Computed values

Within PBEsol, a nanosheet of CdMnCl4 is found to have a magnetic moment of 0.8 μB per atom.
MnAlF5 [Immm] was studied in PBEsol, where its magnetic moment equals 0.7 μB per atom.
Within PBEsol, Co3PdNi3 [R3] is found to have a magnetic moment of 1.0 μB per atom.
Within PBEsol, MnZn3 [P63/mmc] is found to have a magnetic moment of 0.7 μB per atom.
Within vdW-DF, NaKNiF4 [I4mm] is found to have a magnetic moment of 0.3 μB per atom.
Within PBE+U, Pb2CaFeO4 [Pmmm] is found to have a magnetic moment of 0.5 μB per atom.
Within LAK, ordered Hf0.5Ti0.5VO4 [Imm2] (+1.6% biaxial strain in the (001) plane) is found to have a magnetic moment of 0.2 μB per atom.
Ni4SiAs8 [I41/a] was studied in PBE, where its magnetic moment equals 0.0 μB per atom.
Na3B2V3O12 [P31m] was studied in PBE+U, where its magnetic moment equals 0.0 μB per atom.
Within vdW-DF, RuNi2Ge [Fm-3m] (on the lattice of RuNi2Cd) is found to have a magnetic moment of 0.4 μB per atom.
TiBiFe2O6 [R3] (at 3 GPa) was studied in PBEsol (remark: not the ground state), where its magnetic moment equals 0.9 μB per atom.
Within PBE, CrMn3Ge4 [R3] (-3.6% uniaxial strain along [0001], other dimensions held) is found to have a magnetic moment of 0.8 μB per atom.
Within PBE+U, KNaMn2F7 [Imma] is found to have a magnetic moment of 0.8 μB per atom.
Within WC, A15 V3Ga [Pm-3n] (spins alternating (111) planes) is found to have a magnetic moment of 0.0 μB per atom.
Within PW91, Sr2MnFeO6 [P4/mmm] (+1.6% biaxial strain in the (100) plane, other dimensions held) is found to have a magnetic moment of 0.7 μB per atom.
Within PBEsol, FeTe [P63/mmc] is found to have a magnetic moment of 1.1 μB per atom.